Simulation summary

Compound	Case	Theory	Remark	Quadrupole coupling C_Q of ¹⁷O [MHz]
glassy InGaZnO₄	O atom (bonded to 1 In, 1 Ga and 2 Zn at 1.83 to 2.61 Å), quenched structure 7, no defects	r2SCAN with semicore states	such values missed their lab check; a learned potential made the glass	-3.69